With r²SCAN+U, we obtain for NiCrReO₆ (P4̄2₁m) a V/N of 10 Å³ per atom.
Calculations on double perovskite Sr₂CuTeO₆ with r²SCAN yield a shear modulus G of 55 GPa and a modulus of elasticity in tension of 145 GPa.
Calculations on Li₃B₂O₄F (P1̄) with r²SCAN yield a mass per unit volume of 2.21 g cm⁻³, an energy relative to competing phases of 27 meV atom⁻¹ and a cohesive energy Ec of 5.59 eV atom⁻¹.
With HSE06, we obtain for NaNiO2 (Cc) a HSE06 band gap of 1.58 eV.